compound & symmetry & case & functional & remark & result \\
\hline
GaN & - & point defect Pt_i, charge +3, spin 1/2, about C1 symmetry & PBEsol on HSE06 geometries & this charge is never the stable one & total gallium spin population 0.06 electrons; total nitrogen spin population 0.52 electrons; total platinum spin population 0.42 electrons \\
ordered Hf0.5Zr0.5O2 & Pc & Ga_Hf–Sc_Hf complex, polar orthorhombic phase, Hf and Zr in alternate (001) planes, charge -1, spin 1/2, about C1 symmetry & PBEsol on HSE06 geometries & this charge is never the stable one & total gallium spin population -0.01 electrons; total hafnium spin population 0.00 electrons; total oxygen spin population 1.03 electrons; total scandium spin population -0.01 electrons; total zirconium spin population -0.01 electrons \\
GaP & - & point defect Sb_Ga, charge -1, spin 1/2, about C3v symmetry & DD-PBE0 on HSE06 geometries & - & total gallium spin population 0.22 electrons; total phosphorus spin population 0.47 electrons; total antimony spin population 0.31 electrons \\
beta-Ga2O3 & - & point defect Sr_Ga, charge +2, spin 3/2, on the Ga site with 6 O at a mean 2.00 Å, about Cs symmetry & r²SCAN on HSE06 geometries & a lower, rearranged state exists; a state with opposed spins is lower; the ground state is unsure & total gallium spin population -0.05 electrons; total oxygen spin population 3.04 electrons; total strontium spin population 0.02 electrons \\
InGaZnO4 & P2/m & W on In's site, Ga and Zn ordered in rows, charge +1, spin 1, on the In site with 6 O at a mean 2.19 Å, about C2h symmetry & HSE06 hybrid DFT & sensitive to the k-mesh & total gallium spin population 0.01 electrons; total indium spin population 0.07 electrons; total oxygen spin population 0.38 electrons; total tungsten spin population 1.54 electrons; total zinc spin population 0.01 electrons \\
Si & - & Ga_Si–Te_Si complex, charge 0, spin 1/2, about C3v symmetry & HSE06 hybrid DFT & the cell is far too small for this state; sensitive to the k-mesh & total gallium spin population 0.02 electrons; total silicon spin population 0.96 electrons; total tellurium spin population 0.02 electrons \\
alpha-quartz SiO2 & P3221 & Ga on Si's site next to P on Si's site, charge +1, spin 1/2, about C1 symmetry & PBEsol on HSE06 geometries & HSE06, which gave the structure, may spread the hole too far & total gallium spin population -0.01 electrons; total oxygen spin population 1.02 electrons; total phosphorus spin population 0.00 electrons; total silicon spin population -0.01 electrons \\